Calculated properties

- α-quartz silica (No. 154), complex of a F-for-O substitution and an interstitial H atom (F_O–H_i), charge +1, spin 1/2, about C1 symmetry, nucleus: H with 1 Si at 1.98 Å and 2 O at 2.25 to 2.27 Å, part of the defect and with the most spin: PBEsol on HSE06 geometries (remark: this charge is never the stable one) isotropic component of the ¹H hyperfine tensor 1223 MHz, axial component b of the ¹H hyperfine tensor (with A∥ = a + 2b) 6.99 MHz, Voronoi spin population of the atom 0.704 electrons
- IGZO (InGaZnO4) (No. 10), N-for-O substitution (N_O), Ga and Zn ordered in rows, charge 0, spin 1/2, on the O site with 2 Ga and 2 Zn at a mean 2.03 Å, about Cs symmetry, nucleus: O with 1 Ga at 1.95 Å and 3 In at 2.20 to 2.22 Å, 2.83 Å from the atom with the most spin, mean of 2 alike: r2SCAN on HSE06 geometries ¹⁷O quadrupolar coupling constant C_Q -1.32 MHz, Voronoi spin population of the atom 0.024 electrons